Simulation summary

CeCu3GaAl (space group P2/m), +2.4% (010) biaxial strain / PET-OMat-S (machine-learned potential) / strain energy: 8.810 meV/atom / average in-plane normal stress (+ tensile, − compressive): 3.388 GPa
HfGeO4 (space group I-4m2) / DFT (PBE) / calculated direct band gap: 3.459 eV
InAlO3 (space group P63/mmc) / HSE06 hybrid DFT / calculated E_gap: 4.04 eV
Ga2Al2P3Sb (space group Pm) / MACE-MPA-0 (machine-learned potential) / bulk modulus: 78 GPa
NiAg3 (space group I4/mmm) / DFT (PBE) (remark: without LO-TO splitting) / top zone-centre optical mode: 186 cm-1
monoclinic GaAlO3, -0.8% [100] uniaxial strain / DFT (PBEsol) / longest center-to-vertex distance in the O coordination polyhedron: 2.070 Å / mean lateral strain ε_lat: 0.235 %
ordered Hf0.25Zr0.75O2 (space group Amm2), +1% (010) biaxial strain / r2SCAN meta-GGA / hole eff. mass (directional harmonic avg.): 1.289 m_e / strain energy: 1.736 meV/atom / average in-plane normal stress (+ tensile, − compressive): 2.761 GPa
TiMoCN (space group R3m) / SevenNet-l3i5 (machine-learned potential) / cell volume per atom: 10.2 Å3/atom
PdCuNiSn (space group Pmn21) / MACE-MPA-0 (machine-learned potential) / bulk modulus: 138 GPa
WSiC2 (space group P6_3mc), -2.4% (10-10) biaxial strain / DFT (PBEsol) / DOS within ~0.2 eV of EF: 0.446 states/eV per atom
Al3PAsSb (space group Imm2) / HSE06 hybrid DFT / calculated direct band gap: 1.882 eV
MnCo2NiAl4 (space group Cmmm), Cmmm ordering, 71% unlike pairs / revPBE / magnetic moment per atom: 0.11 Bohr magnetons per atom